First-principles data

With PBEsol, we obtain for orthorhombic scandium indium nitride Sc₅In₃N₈ (Cmm2) a formation enthalpy of -1.21 eV atom⁻¹.
Calculations on a (1 0 0) slab of tetragonal chromium iron arsenide CrFeAs (P4/nmm) (8.9-Å-thick slab) with PBEsol (remark: doubtful) yield an avg. NN distance r_NN of 2.373 Å, a separation of the film's two opposite outermost atomic planes of 7.416 Å and a shortest interatomic contact of 2.355 Å.
Calculations on orthorhombic thallium tantalum sulfide TlTaS₃ (Pnma) with rev-vdW-DF2 (remark: doubtful: it includes the strain energy of another functional's geometry) yield a formation enthalpy of -0.95 eV atom⁻¹.
With PBE+D3, we obtain for Pb substituting for In in beta-InSe (P63/mmc) (1 in 16) (remark: doubtful: the moment doesn't fit the electron count, so bands are partly filled on this k-mesh) a net magnetic moment of the simulation cell (spin only) of 0.759 μB and a largest single-site spin moment (m_max) of 0.219 μB.
Calculations on a V_As⁰ center in wurtzite aluminium arsenide (supercell size: 48 atoms, chemical potential limit: As-rich) with PBE+D3(BJ) (remark: doubtful: it includes the strain energy of another functional's geometry) yield a formation enthalpy of 4.40 eV.
Calculations on monoclinic Cs₂Ge₂Br₃I₃ (Cm) with PBEsol yield a unit-cell parameter a of 8.136 Å, a lattice parameter b of 8.083 Å and a length of lattice vector c of 11.40 Å.
With r2SCAN, we obtain for a neutral N vacancy in TaNbN2 (P-6m2) (36-atom cell, from the pure elements) (remark: doubtful: it includes the strain energy of another functional's geometry) a formation enthalpy of 5.07 eV.
Calculations on a Ga_V center in trigonal titanium vanadium sulfide TiVS₄ (P3̄m1) (-2.4% (0001) epitaxial strain, dopant fraction 1/4) with PBE+D3(BJ) (remark: doubtful) yield a net magnetic moment of the simulation cell (spin only) of 0.797 μB.
Calculations on a Ge_Si⁰ center (site 1 of 2) in monoclinic SnGeSiN₄ (Pm) (28-atom supercell, elemental reference states) with PBE yield a formation enthalpy of 2.30 eV.
Calculations on a Cd_In center in niobium indium carbide MAX phase (P6₃/mmc) (doped with 25% cadmium) with r2SCAN yield a unit-cell parameter a of 3.178 Å, a length of lattice vector c of 14.47 Å, a doped-site bond distance d_avg, averaged over the 12 nearest neighbours of 3.123 Å and a change in average atomic volume of -0.087 %.
With PBE+D3(BJ), we obtain for O substituting for P in Al2NP (C222) (under +0.8% of biaxial strain in the (110) plane (on the ordered crystal's own axes), 1 in 8) (remark: doubtful: it includes the strain energy of another functional's geometry) a substitution energy E_sub of -3.54 eV.
With PBE+D3, we obtain for trigonal aluminum indium phosphide AlIn₅P₆ (P31m) (remark: doubtful: it includes the strain energy of another functional's geometry) a ΔE_mix vs. P63mc InP and P63mc AlP of 1.988 meV/atom.
With revPBE, we obtain for a (112̄0) slab of rhombohedral Ta₂BP (R3̄m) (6.7-Å-thick slab) (remark: doubtful: it includes the strain energy of another functional's geometry) a surface energy γ of 2.36 J/m2.
Calculations on a (0 1 0) slab of monoclinic CoPdNi₂ intermetallic (C2/m) (5.2-Å-thick slab) with PBE yield an avg. NN distance r_NN of 2.421 Å, a separation of the film's two opposite outermost atomic planes of 4.106 Å and a shortest interatomic contact of 2.377 Å.
With PBE+rVV10L, we obtain for a V_S⁰ center (site 1 of 3) in monoclinic Zn₂SSe (Cm) (36 atoms/cell) a calculated largest E_g near the Fermi energy of 1.895 eV and a calculated HOMO-LUMO gap of 1.895 eV.
With HSE06@PBE, we obtain for Sb substituting for Pt in K2PtCl4 (P4/mmm) (25% Sb) (remark: doubtful) a calculated largest E_g near the Fermi energy of 1.385 eV, a calculated HOMO-LUMO gap of 1.385 eV, a net magnetic moment of the simulation cell (spin only) of 1 μB and a largest single-site spin moment (m_max) of 0.566 μB.
Calculations on a (112̄0) slab of rhombohedral SnMgSTe (R3m) (14.2-Å-thick slab) with r2SCAN yield an ionization potential (IP) of 4.64 eV.
With r2SCAN, we obtain for a (0 0 1) slab of scheelite-type zirconium orthogermanate (7.9-Å-thick slab) a conduction band minimum below the vacuum level of 3.33 eV.
Calculations on pyrochlore Pb₂Ir₂O₇ with LDA yield a calculated largest E_g near the Fermi energy of 0.220 eV and a calculated HOMO-LUMO gap of 0.220 eV.
With PBEsol, we obtain for rhombohedral TiNbRu₄Al₂ intermetallic (R3̄m) a min. optical phonon freq. at Γ (imag. as negative) of 145.2 1/cm.
Calculations on a (1 0 0) slab of orthorhombic rubidium oxide RbO (Immm) (8.3-Å-thick slab) with HSE06@PBE yield a calculated E_g (direct) of 2.401 eV.
With rev-vdW-DF2, we obtain for a sheet of MoReSe4 (Cm) (1 layer) an average DOS within approximately ±0.2 eV of the Fermi level of 0.426 states/eV per atom.
Calculations on an O_F center in tetragonal calcium chromium fluoride CaCrF₄ (I4/mcm) (site fraction 1/16) with HSE06 yield a calculated largest E_g near the Fermi energy of 2.820 eV, a calculated HOMO-LUMO gap of 2.820 eV, a net magnetic moment of the simulation cell (spin only) of 15 μB and a largest single-site spin moment (m_max) of 3.724 μB.
With PBE, we obtain for the (100) surface of ZrO2 (Pca21) (5.3 Å film) a conduction band minimum below the vacuum level of 3.49 eV. As measured, ZrO2 (phase not stated) has an electron affinity of 2.5 eV.
Calculations on rhombohedral bismuth iron aluminum oxide Bi₂FeAlO₆ (R3) with r2SCAN (remark: not the ground state) yield a unit-cell parameter a of 5.483 Å and a length of lattice vector c of 13.63 Å.
With rev-vdW-DF2, we obtain for an atomically thin sheet of orthorhombic titanium(III) oxybromide (Pmmn) (number of layers: 1) an average DOS within approximately ±0.2 eV of the Fermi level of 0.533 states/eV per atom.
With PBE, we obtain for a (0 1 0) slab of orthorhombic hafnium zirconate (Cmmm) (10.4-Å-thick slab) an avg. NN distance r_NN of 2.037 Å, a separation of the film's two opposite outermost atomic planes of 9.528 Å and a shortest interatomic contact of 1.987 Å.
Calculations on a (1 0 0) slab of orthorhombic zirconium titanium silicide ZrTiSi₂ (Pmn2₁) (3.7-Å-thick slab) with LDA yield an electron work function of 4.27 eV.
Calculations on a (0 1 0) slab of α-PbO2-type germanium oxide (Pbcn) (13.5-Å-thick slab) with PBE yield an ionization potential (IP) of 7.71 eV.
Calculations on a V_Li⁰ center (next to 4 Bi and 4 Li) in cubic trilithium bismuthide (32 atoms/cell) with PBE (remark: doubtful: the moment doesn't fit the electron count, so bands are partly filled on this k-mesh) yield a net magnetic moment of the simulation cell (spin only) of 0.776 μB and a largest single-site spin moment (m_max) of 0.040 μB.
Calculations on the (100) surface of Ga2PAs (Pmn21) (7.9 Å film) with revPBE+D3 yield a conduction band minimum below the vacuum level of 3.83 eV.
With PBE, we obtain for a neutral Hg vacancy in CsCl-type MnHg (Pm-3m) (32-atom cell) an average DOS within approximately ±0.4 eV of the Fermi level of 0.641 states/eV per atom, a net magnetic moment of the simulation cell (spin only) of 0.001 μB and a largest single-site spin moment (m_max) of 3.903 μB.